[LDA] SnHfCa2O6 (space group C2/m, monoclinic), on the lattice of Sr2HfSnO6: calculated band gap = 3.70 eV